DFT results

Na3Ca3AlSb4 (P63mc), Bi substituting for Ca, 1 in 12 by DFT-r2SCAN => lattice constant a 10.09 angstrom, c-axis length 7.620 angstrom, relative change in mean atomic volume 0.906 %
thortveitite-type Ge$_2$O$_7$Sc$_2$, Ir$_\text{Ge}$ center, 1 of 6 replaced by DFT-PBEsol => lattice constant a 6.465 angstrom, b 8.726 angstrom, c-axis length 5.017 angstrom, avg. dopant–NN distance (4 neighbors) 1.906 angstrom, relative change in mean atomic volume 1.240 %